Within r²SCAN, Y on Al's site next to a vacancy of N in wurtzite AlN (space group P63mc) (charge +3) (remark: such values missed their lab check, which had only other elements) is found to have an initial-state Al 2p binding-energy shift from the perfect crystal (mean over 2 atoms 2.8 Å from the defect's centre) of 2.12 eV, an initial-state Al 2p binding-energy shift from the perfect crystal (one atom 3.0 Å from the defect's centre) of 1.75 eV and an initial-state Al 2p binding-energy shift from the perfect crystal (mean over 2 atoms 3.3 Å from the defect's centre) of 1.10 eV.
Within r²SCAN, the vacancy–H complex (V(Al)–H(i)) in AlAs (charge state -2) (remark: such values missed their lab check, which had only other elements; one k-point can split like atoms by about 0.3 eV) is found to have an initial-state Al 2p binding-energy shift from the perfect crystal (mean over 3 atoms 3.6 Å from the defect's centre) of -0.48 eV, an initial-state Al 2p binding-energy shift from the perfect crystal (mean over 6 atoms 4.0 Å from the defect's centre) of -0.78 eV and an initial-state Al 2p binding-energy shift from the perfect crystal (mean over 3 atoms 4.4 Å from the defect's centre) of -0.79 eV.